We ran r²SCAN on Cu on Zn's site at the threading edge (a-type) dislocation in hexagonal ZnO (P63mc) (Burgers vector 1/3⟨11-20⟩, line along [0001], glide plane (1-100), core structure: 8 ring, one defect per 10.4 Å of line) (remark: this method missed its lab check in Si) and found that its defect–dislocation binding energy at EF = EV + 0.18 eV, positive for attraction is 0.87 eV and its defect–dislocation binding energy at EF = EV + 1.19 eV, positive for attraction is 0.87 eV.
We ran r²SCAN on Si on Al's site at the Al core of the 30° Shockley partial in cubic AlAs (F-43m) (Burgers vector 1/6⟨112⟩, line along ⟨110⟩, glide plane (111), core structure: glide set, with its core atoms paired along the line, one defect per 16.1 Å of line) (remark: this method missed its lab check in Si; includes the potential of a charged line, which depends on the cell) and found that its binding energy to the dislocation in charge state +1 (positive = attractive) is 1.10 eV.
When Sn on Ga's site at the Ga core of the perfect 60° dislocation in cubic GaAs (F-43m) (Burgers vector 1/2⟨110⟩, line along ⟨110⟩, glide plane (111), core structure: glide set, with a 5/7 ring and a single period, one defect per 16.0 Å of line) is calculated with r²SCAN (remark: this method missed its lab check in Si; includes the potential of a charged line, which depends on the cell), the defect–dislocation binding energy at EF = EV + 0.16 eV, positive for attraction is 0.11 eV and the defect–dislocation binding energy at EF = EV + 0.72 eV, positive for attraction is 0.88 eV.
We ran r²SCAN on Be on Si's site at the perfect 60° dislocation in cubic Si (Fd-3m) (Burgers vector 1/2⟨110⟩, line along ⟨110⟩, glide plane (111), core structure: glide set, with a 5/7 ring and its core atoms paired along the line, one defect per 15.4 Å of line) (remark: this method missed its lab check) and found that its defect–dislocation binding energy at EF = EV + 0.21 eV, positive for attraction is 1.16 eV and its defect–dislocation binding energy at EF = EV + 0.34 eV, positive for attraction is 0.97 eV.